Simulation summary

* GaIn2Au3 [Cmcm, no. 63]: phonons alone in r²SCAN, at 300 K electron mean free path λ at room temperature (r2SCAN) 7.7 nm
* HfNb3C4 [Pm-3m]: phonons alone in r²SCAN, at 300 K electron mean free path λ at room temperature (r2SCAN) 3.8 nm